Computed values

[r2SCAN meta-GGA] ThCu2As2 in P-3m1, #164: formation energy = -0.75 eV per atom
[r2SCAN meta-GGA] Zr2RhB5 in R-3m, #166, Va_Zr⁰: change of the net moment by a vacancy = 0.00 μB
[r2SCAN meta-GGA] PbFe7Sc15InS32 in Cm, #8: volume = 21.1 Å³ per atom
[r2SCAN+rVV10] Mg2SnS4 in Cmmm, #65: magnetic moment = 0.00 μB per atom
[r2SCAN meta-GGA] Ca4Fe6Ni5 in P-62m: volume = 17.0 Å³ per atom
[r2SCAN meta-GGA] V16N17 in P-6m2, #187: volume = 8.5 Å³ per atom
[HSE06 hybrid DFT] HfNiGe in F-43m, #216: calculated least direct gap = 1.70 eV, calculated band gap with spin-orbit coupling = 0.65 eV
[HSE06 hybrid DFT] Ag4SnGe3P4H12I12 in P1, #1: volume = 29.5 Å³ per atom
[r2SCAN meta-GGA] BaCeO3(110) in Pnma, #62: surface energy = 0.83 J/m²
[r2SCAN meta-GGA] TiW2B4 in Immm, #71: formation energy = -0.69 eV per atom
[r2SCAN meta-GGA] Ag3ReO6 in R-3, #148: formation energy = -0.74 eV per atom
[r2SCAN meta-GGA] K3Co12Sn2As34 in C2/m: volume = 17.1 Å³ per atom